[derived from AMSET without the carriers' screening of phonons (r2SCAN's bands fitted to HSE06's, with spin-orbit coupling), and from the phonons' Boltzmann equation (r2SCAN+U)] Ag3Cu8AuO6 [C2/m], temperature: 300: ZT_max (n-type, T = 600 K, κph scaled from 300 K) = 0.58
[derived from AMSET without the carriers' screening of phonons (r2SCAN's bands fitted to HSE06's, with spin-orbit coupling), and from the phonons' Boltzmann equation (r2SCAN+rVV10)] CdZnSb2 [Pca2_1], temperature: 600, bands: hse06, carriers: electrons, doping: 19: ZT_max (n-type, T = 600 K, κph scaled from 300 K) = 2.89